Computed values

We ran AM05 on a free-standing 2D crystal of HfZrS₂TeSe (remark: doubtful: it includes the strain energy of another functional's geometry) and found that its mixing energy relative to isostructural HfZrS₂Se₂ and HfZrS₂Te₂ sheets is 6.190 meV/atom. When the (101̄0) surface of trigonal rubidium hexafluorostannate(IV) in P3̄m1, trigonal (10.7 Å thick) is calculated with RPBE, the EA is 1.82 eV. When the (0001) surface of rhombohedral ScInO₃ in R3̄, rhombohedral (9.5 Å thick) is calculated with r2SCAN+rVV10, the ionization potential (IP) is 6.63 eV. We ran GGA-PBE on a neutral Te-site vacancy (site 1 of 4) in orthorhombic ZrGeTe₄ in Cmc2₁, orthorhombic (36-site supercell, all Δμ = 0 relative to the elemental phases) and found that its E_form is 0.55 eV. We ran PBE+D3(BJ) on Se at the P position (site 2 of 2) in tetragonal Al₄P₃As in P4̄m2, tetragonal (+1.5% biaxial strain in the (001) plane, 1/12 doping) (remark: doubtful: it includes the strain energy of another functional's geometry) and found that its substitutional energy is 0.45 eV. When the (010) surface of monoclinic SnSi₃CGe₃ in Cm, monoclinic (9.6 Å thick) is calculated with GGA-PBEsol, the E_vac − EF is 4.68 eV. We ran GGA-PBEsol on cubic Mg₃Cd in Pm3̄m, cubic and found that its unit-cell edge length a is 4.403 Å, its density is 3.605 g/cm3, its nearest-neighbor distance averaged over all atoms is 3.114 Å and its min. internuclear distance is 3.114 Å. When a free-standing 2D crystal of thallium monofluoride-I (4-layer stack) is calculated with DFT-LDA, the ionization potential (IP) is 5.91 eV.